At the DFT (r2SCAN) level, CeLaCd3Pb3 (P-4m2) ((100) biaxial strain, ε = -2.4%) shows a density of states within about 0.2 eV of the Fermi level of 0.998 states/eV per atom, an energy relative to the unstrained cell of 9.368 meV/atom and a mean in-plane stress, positive in tension of -2.334 GPa. According to DFT (PBEsol), AgCoRhF6 (P312) has a largest spin moment on one atom of 2.599 μB and a median energy of the optical transitions of 5.216 eV. At the DFT (r2SCAN) level, Na2Li2TiS2O2 (C2/m) shows a shortest distance from O to its first shell of neighbours of 1.858 Å and a longest distance from O to its first shell of neighbours of 2.090 Å. At the PBEsol+U level, LaCu2BiO2Se2 (P4mm) (remark: doubtful: the gap is so narrow that the bands may be inverted) shows an electron effective mass of 0.17 m_e. According to MACE-MPA-0 (machine-learned potential), Ge6Se5Te (C2/m) (+1% uniaxial strain along [010], other dimensions held) has an energy relative to the unstrained cell of 0.617 meV/atom and a uniaxial stress, positive in tension of 0.822 GPa. According to DFT (r2SCAN), ZnCd5Se3Te3 (Pm) has a formation energy of -0.63 eV/atom. According to DFT (PBEsol), BeHgZn2Se4 (R3m) has a lowest optical phonon at the zone centre (negative if imaginary) of 23.87 cm⁻¹. According to r2SCAN+D3(BJ), Ga4N2PAs (Pmm2) has a density of 4.263 g/cm³, a mean distance to the nearest neighbour of 1.955 Å, a lattice constant a of 3.503 Å, a lattice constant c of 6.278 Å and a mean distance from the Ga site to its first shell of neighbours of 1.898 Å. According to DFT (PBEsol), MoFe2AuN (P4/mmm) has a volume of 12.2 Å³/atom. At the rev-vdW-DF2 level, Mo2VPtSe8 (P2/m) (at p = 2 GPa) shows a volume of 19.9 Å³/atom. According to DFT (r2SCAN), LaYO3 (R-3) (-1.5% biaxial strain in the (11-20) plane) has a volume of 15.8 Å³/atom. At the HSE06+D3 level, C6H4F4Br2Bi2 (P-1) shows a theoretical band gap of 1.39 eV. At the SevenNet-l3i5 (machine-learned potential) level, Ca2ZrO4 (I4/mmm) (remark: without LO-TO splitting) shows a highest zone-center phonon of 632 cm-1. According to AM05, YCr2Si2 (I4/mmm) (+2% biaxial strain in the (001) plane) has a volume of 16.1 Å³/atom. According to DFT (PBEsol), Ba4GaTaO8 (Cmmm) has an onset of strong absorption (10 per μm) of 4.204 eV, a reflectance at 589 nm of 15.22 %, a refractive index at 589 nm of 2.279, an extinction coefficient at 589 nm of 0.000, a refractive index at 193 nm of 2.095 and an extinction coefficient at 193 nm of 1.039. At the HSE06+D3 level, bismuth oxyfluoride (BiOF) (R-3m) (under +1.5% shear between [1-100] and [0001]) shows a mean distance to the nearest neighbour of 2.302 Å, a shortest distance from F to its first shell of neighbours of 2.485 Å and a longest distance from F to its first shell of neighbours of 3.006 Å. At the r2SCAN-L level, V4N3 (R-3m) shows a density of states within about 0.2 eV of the Fermi level of 0.739 states/eV per atom. At the DFT (PBEsol) level, ScCuSe2 (R-3m) shows a hole mass (harmonic mean over directions) of 0.343 m_e, an elastic constant C11 of 66.34 GPa, an elastic constant C12 of 27.27 GPa, an elastic constant C13 of 48.32 GPa and an elastic constant C33 of 204.6 GPa. At the optPBE-vdW level, HfPdAg (I4mm) (-0.5% uniaxial strain along [110]) shows a volume of 18.0 Å³/atom. According to SevenNet-l3i5 (machine-learned potential), Li4WO5 (I4) has a bulk modulus of 68 GPa. At the DFT (PBEsol) level, Ti2Mo5Co (Pmmm) shows a volume of 14.7 Å³/atom. According to DFT-LDA, CHBr3 (P6_3) (at p = 8 GPa) has a volume of 16.7 Å³/atom. According to DFT (r2SCAN), Mg3PdAu5Zn3 (Imm2) has a longest distance from Pd to its first shell of neighbours of 2.749 Å. At the SevenNet-l3i5 (machine-learned potential) level, SrZn5Bi4 (P-3m1) shows a volume of 28.0 Å³/atom.